At the DFT-PBEsol level, Ir2CuZn5 in I4/mmm shows a min. optical phonon freq. at Γ (imag. as negative) of 43.22 cm-1, an e-ph resistivity at 300 K (I ∥ ab) of 17.64 uOhm cm, a c-axis ρ_e-ph at 300 K of 12.00 uOhm cm, an electron-phonon coupling strength λ of 0.373 and a 300 K electron mean free path of 8.089 nm.